{"compound": "SiMe3(OEt) adsorbed on dried amorphous SiO2, with strained, exposed Si and 1.4 free OH per nm²", "system": "coverage 0.69 per nm², intact", "method": "HSE06-D3//r2SCAN+rVV10", "remark": "the same calculation in r2SCAN+rVV10 missed its lab check; one small patch, and a learned potential made the glass; the surface is metastable, as it has a lower form", "E_ads (negative for stable adsorption) [eV]": -1.62}
{"compound": "H₂ adsorbate on the Ni/Si-terminated NiSi(111) slab with a pre-existing Si adlayer of 2.6 atoms nm⁻²", "system": "1.16 nm² cell", "method": "r2SCAN+rVV10//rev-vdW-DF2", "remark": "the same calculation in rev-vdW-DF2 missed its lab check on clean surfaces", "adsorption energy (negative values indicate binding) [eV]": -0.06, "ΔΔE_ads vs. clean surface (positive = weaker binding) [eV]": 0.00}
{"compound": "tricarbonyl(2,3-dimethylbutadiene)ruthenium adsorbed on hydroxylated α-Al2O3(0001), with 15.3 bridging OH per nm²", "system": "coverage 0.73 per nm², intact", "method": "r2SCAN+rVV10", "remark": "not checked against measurements", "E_ads (negative for stable adsorption) [eV]": -0.76}
{"compound": "CH4 adsorbed on bare rutile TiO2(110)", "system": "coverage 0.87 per nm², intact", "method": "rev-vdW-DF2//r2SCAN+rVV10", "remark": "depends on the slab's thickness", "E_ads (negative for stable adsorption) [eV]": -0.23}
{"compound": "ZnCl₂/Cu(111), clean surface", "system": "coverage 1.14 per nm², intact", "method": "vdW-DF2", "remark": "the same calculation in r2SCAN+rVV10 missed its lab check; at best metastable, as a reacted form is lower in r2SCAN+rVV10", "E_ads (negative for stable adsorption) [eV]": -0.79}
{"compound": "adsorption structure of HfCl₄ on bare, non-hydroxylated m-ZrO₂(-111)", "system": "coverage 0.75 per nm², intact", "method": "RPA+rSE@PBEsol//r2SCAN+rVV10", "remark": "not checked against measurements; partly dissociated, with a bond stretched by over 18%", "E_ads (negative for stable adsorption) [eV]": -3.52}
{"compound": "HCHO adsorbed on bare W(110)", "system": "coverage 0.88 per nm², intact", "method": "RPBE", "remark": "the same calculation in r2SCAN+rVV10 missed its lab check", "E_ads (negative for stable adsorption) [eV]": -1.71}
{"compound": "SiH2(NEt2)2 adsorbed on Ru(0001), with a quarter layer of O in hcp hollows (2×2)", "system": "coverage 0.57 per nm², intact", "method": "r2SCAN+rVV10", "remark": "not checked against measurements; partly dissociated, with a bond stretched by over 18%; at best metastable, as a reacted form is lower in r2SCAN+rVV10; a bond of the surface opens", "E_ads (negative for stable adsorption) [eV]": -2.54}
{"compound": "MoCl5 adsorbed on bare InP(110)", "system": "coverage 0.68 per nm², intact", "method": "RPBE-D3//r2SCAN+rVV10", "remark": "the same calculation in r2SCAN+rVV10 missed its lab check; partly dissociated, with a bond stretched by over 18%", "E_ads (negative for stable adsorption) [eV]": -1.87}
{"compound": "InMe3 adsorbed on aminated monoclinic HfO2(001), with 3.8 bridging NH2 and 3.8 bridging OH per nm²", "system": "coverage 0.95 per nm², intact", "method": "HSE06-D3//r2SCAN+rVV10", "remark": "not checked against measurements; the surface is metastable, as it has a lower form", "E_ads (negative for stable adsorption) [eV]": -1.27}
{"compound": "MoF₆(ads) on H-precovered Mo(110) with an H areal density of 5.3 × 10^14 cm⁻²", "system": "1.12 nm² cell", "method": "optB88-vdW//rev-vdW-DF2", "remark": "the same calculation in rev-vdW-DF2 missed its lab check on clean surfaces", "adsorption energy (negative values indicate binding) [eV]": -2.79, "ΔΔE_ads vs. clean surface (positive = weaker binding) [eV]": 0.01}
{"compound": "BCl3 adsorbed on bare Si(100), with buckled dimers (p(2×2))", "system": "coverage 0.85 per nm², intact", "method": "rev-vdW-DF2//r2SCAN+rVV10", "remark": "the same calculation in r2SCAN+rVV10 missed its lab check; at best metastable, as a reacted form is lower in r2SCAN+rVV10", "E_ads (negative for stable adsorption) [eV]": -1.09}
{"compound": "TaCl₅/c-TaN(100), clean surface, distorted", "system": "coverage 0.65 per nm², intact", "method": "rev-vdW-DF2", "remark": "the same calculation in r2SCAN+rVV10 missed its lab check; the thin slab distorts; the surface is metastable, as it has a lower form", "E_ads (negative for stable adsorption) [eV]": -5.06}
{"compound": "NEt3 adsorbed on β-Si3N4(0001) with 6.0 F and 6.0 NH per nm²", "system": "coverage 0.67 per nm², intact", "method": "r2SCAN+rVV10", "remark": "not checked against measurements", "E_ads (negative for stable adsorption) [eV]": -0.66}
{"compound": "HCOOH adsorbed on bare Ge(100), with buckled dimers (p(2×2))", "system": "coverage 0.78 per nm², intact", "method": "rev-vdW-DF2//r2SCAN+rVV10", "remark": "the same calculation in r2SCAN+rVV10 missed its lab check", "E_ads (negative for stable adsorption) [eV]": -0.65}
{"compound": "AlH(CH₃)₂ adsorbed on the Al-terminated RuAl(100) surface pre-covered by 16.7 O nm⁻²", "system": "1.07 nm² cell", "method": "r2SCAN+rVV10//rev-vdW-DF2", "remark": "the same calculation in rev-vdW-DF2 missed its lab check on clean surfaces; the surface itself rearranges; an adsorbed state may be short-lived; it may split as it lands; the layer has a lower arrangement that the search missed", "adsorption energy (negative values indicate binding) [eV]": -2.31, "ΔΔE_ads vs. clean surface (positive = weaker binding) [eV]": -0.07}
{"compound": "SiCl4 adsorbed on zinc-blende ZnS(110), with one H2S for each top Zn, a third of them split into SH and H", "system": "coverage 0.82 per nm², intact", "method": "rev-vdW-DF2//r2SCAN+rVV10", "remark": "not checked against measurements", "E_ads (negative for stable adsorption) [eV]": -0.35}
{"compound": "Ti(N(CH3)2)4 adsorbed on Si/Ti-terminated C54-TiSi2(131) (axes a < b < c)", "method": "rev-vdW-DF2", "remark": "this method missed its lab check; some starts fell apart, so it may be short-lived", "adsorption energy (negative values indicate binding) [eV]": -2.84, "ΔE_form (ref. Ti(s), CH₄(g), NH₃(g), H₂(g)) [eV]": 2.97}
{"compound": "CO2 adsorbed on Ir(211)", "method": "RPBE//rev-vdW-DF2", "remark": "the same calculation in rev-vdW-DF2 missed its lab check", "adsorption energy (negative values indicate binding) [eV]": -0.07, "formation energy referenced to gas-phase H₂O, CH₄ and H₂ [eV]": 1.95}
{"compound": "CH₃F adsorbate on Mo₃Si(110), Si-terminated", "method": "optB88-vdW//rev-vdW-DF2", "remark": "the same calculation in rev-vdW-DF2 missed its lab check", "adsorption energy (negative values indicate binding) [eV]": -0.35, "formation energy referenced to gas-phase CH₄, HF and H₂ [eV]": 0.72}
{"compound": "CH₃Br adsorbate on NbSi₂(10-12), Si-terminated", "method": "rev-vdW-DF2", "remark": "this method missed its lab check", "adsorption energy (negative values indicate binding) [eV]": -0.51, "formation energy referenced to gas-phase CH₄, HBr and H₂ [eV]": 0.25}